First-principles data

DFT (PBE) run on LiPSe₂ (P4/mmm, no. 123) (remark: without LO-TO splitting) finished: ω_max(Γ) = 348 cm^-1
DFT (PBE) run on WRuIr₂O₈ (Cmmm, no. 65), ε_biax = +1% in the (010) plane finished: electronic DOS in a window of about ±0.4 eV centered on the Fermi energy = 0.427 states/eV per atom, mean in-plane stress σ∥ (positive = tensile) = 5.941 GPa
r2SCAN meta-GGA run on In₂AlGaP₃As (Cm, no. 8) finished: lattice constant a = 13.41 Å, cell parameter along the b axis = 4.038 Å, lattice constant c = 7.049 Å, ρ_calc = 4.366 g/cm3, mean NN distance = 2.431 Å, β angle of the conventional unit cell = 99.94 degrees
MACE-MPA-0 (machine-learned potential) run on niobium diselenide, nanosheet, under an in-plane biaxial strain of -0.75% (remark: without LO-TO splitting) finished: ω_max(Γ) = 289 cm^-1
vdW-DF-C09 run on ScCu₂GaO₄ (P2/m, no. 10) finished: atomic volume = 11.9 A^3/atom
r2SCAN meta-GGA run on Ti₂CN (Cmmm, no. 65) finished: longest Ti–X distance (X = first-shell neighbor) = 2.168 Å
DFT (PBE) run on Lu₂CoAl₃ (P6₃/mmc, no. 194) finished: highest spin moment of any atom = 0.000 Bohr magnetons
r2SCAN meta-GGA run on TaVMoO₈ (Cm, no. 8), ε_biax = -3% in the (100) plane finished: directionally averaged hole effective mass (harmonic mean) = 2.143 m_e, strain energy = 21.94 meV atom⁻¹, mean in-plane stress σ∥ (positive = tensile) = -9.029 GPa
HSEsol run on SnSi₂ (C2/m, no. 12) finished: theoretical bandgap energy = 0.76 eV
Tersoff (force field) run on Ge₄Si₃ (R3m, no. 160) finished: atomic volume = 21.5 A^3/atom
DFT (PBEsol) run on Mn₃Co₃Ga₂N₂ (Pmmm, no. 47) finished: lattice constant a = 3.701 Å, cell parameter along the b axis = 3.713 Å, lattice constant c = 7.403 Å, ρ_calc = 8.310 g/cm3, mean NN distance = 1.997 Å, shortest Co–X distance (X in the first shell) = 1.838 Å
DFT-LDA run on V₆PN₂ (P312, no. 149) (remark: doubtful: the average over energy may be far from the value at the Fermi level itself, and can even change the other way) finished: electronic DOS in a window of about ±0.4 eV centered on the Fermi energy = 0.714 states/eV per atom
DFT (PBEsol) run on CdHgZn₃S₅ (R3m, no. 160) finished: atomic volume = 21.5 A^3/atom
MACE-MPA-0 (machine-learned potential) run on Nb₃Cr₂N₅ (C2/m, no. 12), ε_biax = +1.2% in the (100) plane finished: strain energy = 2.871 meV atom⁻¹, mean in-plane stress σ∥ (positive = tensile) = 3.638 GPa
DFT (PBEsol) run on TiW₅N₆ (C2/m, no. 12) finished: formation energy per atom = -0.39 eV per atom
rev-vdW-DF2 run on Ga₂BiI (P-6m2, no. 187) finished: electronic DOS in a window of about ±0.2 eV centered on the Fermi energy = 0.252 states/eV per atom